First-principles data

## SrTe(100) [Fm-3m] on a PbSe(100) [Fm-3m] substrate
r2SCAN+rVV10 with HSE06 band edges results
ΔE_v (SrTe relative to PbSe): -0.540 eV
ΔE_c (SrTe relative to PbSe): 1.35 eV

## KMgF₃(110) [Pm-3m] on a Ba₃V₂O₈(01-12) [R-3m] substrate
r2SCAN+rVV10 results
W_sep: 0.965 J/m²
shortest distance across the interface: 2.11 Å
interface dipole potential: 0.514 eV